CoMn<sub>3</sub>N<sub>4</sub> (cobalt manganese nitride) in I-42m, tetragonal by DFT-r2SCAN -> Curie temp. 996 K, T<sub>MFA</sub> 1540 K